Ba4CaO5 [I4/m] was studied in DFT-HSE06, where its V/N equals 19.7 A^3/atom.